Simulation summary

DFT (PBE) predicts that CsIr2Si2 (I4/mmm) has a calculated energy band gap of 0.00 eV.
DD-r²SCANH gives α-Al₂O₃ (R3̄c, rhombohedral) a calculated energy band gap of 10.28 eV. Experiment gives Al2O3 (R-3c) a band gap of 8.8 eV (α, direct).
DD-r²SCANH with spin-orbit coupling predicts that Na₅Sr₂Sb₃ (I4/mmm, tetragonal) has a calculated energy band gap of 1.69 eV.
DFT (r2SCAN) predicts that Co₂NiGa₃ (Cmmm, orthorhombic) has a calculated energy band gap of 0.00 eV.